First-principles data

Compound & Space group & Theory & Isochoric specific heat at 298 K [J/(g K)] \\
\hline
Sr5Si2P6 & Pbam & r2SCAN+rVV10 & 0.433 \\
triclinic LiVCl$_{4}$ & P$\bar{1}$ & r2SCAN+U+rVV10 & 0.681 \\
monoclinic SrGa$_{2}$O$_{4}$ & P2$_{1}$/c & r2SCAN meta-GGA & 0.462 \\
YScF6 & Fm-3m & r2SCAN meta-GGA & 0.690 \\